At the r2SCAN level, Cs4BaSr3As2Sb2 in Fmm2 (remark: doubtful) shows a mh* (harmonic average over directions) of 1.306 m_e.
At the PBEsol level, Ba2AlTaO6 in Fm-3m (under uniaxial strain of +0.5% in the [001] direction) shows a theoretical electronic band gap of 3.6 eV.
At the HISS level, CaZr2Pt2 in I4/mmm shows a theoretical electronic band gap of 0.0 eV.
At the PBEsol level, RbLuTe2 in R-3m (in the CsLuTe2 lattice) shows a softest optical mode frequency at q = 0 (negative if unstable) of 51.63 1/cm, a mean electronic dielectric constant ε∞ of 6.733, a n∞ (orientational average) of 2.595 and an optical anisotropy Δn (ne − no) of -0.419.
At the r2SCAN level, Rb2AgInBr4 in P2/m shows a mean distance between the silver site and the 6 closest atoms of 3.039 Å.
According to PBEsol, LiAg2In3O6 in C2/m has a compression modulus of 114 GPa.
According to r2SCAN, 2H-BaNiO3 in P6_3/mmc has a theoretical Eg (direct) of 1.729 eV.
According to DD-RSH-CAM, Ag2CaCl4 in C2/m has a theoretical Eg (direct) of 5.754 eV.
According to r2SCAN, AgIr7 in P4/mmm (-1.5% biaxial strain in (110), no Poisson relaxation) has a softest optical mode frequency at q = 0 (negative if unstable) of 54.01 1/cm.
According to r²SCAN0, rhombohedral KNbO3 in R3m has a theoretical electronic band gap of 4.8 eV.
According to PBEsol, ZrNb in P4/nmm has a ρλ figure of merit for c-axis transport of 8.922 10⁻¹⁶ Ω m².
At the HSE06 level, Hg2Ge2P3As in C2 shows a formation energy of 0.0 eV per atom.
According to r²SCAN+rVV10, Zr4PdHg in P4/mmm has a volume per atom of 21 Å^3/atom.
According to r2SCAN, MoPt2Co in P4/mmm (remark: doubtful: differences from other cells or methods may come from unequal k-meshes, smearings or other settings) has a softest optical mode frequency at q = 0 (negative if unstable) of 88.95 1/cm.
At the HSE06 level, SbOF in R-3m shows a theoretical electronic band gap of 4.6 eV.
According to r2SCAN, chalcopyrite CuAlS2 in I-42d (-3% (110) biaxial strain) has a softest optical mode frequency at q = 0 (negative if unstable) of 76.14 1/cm.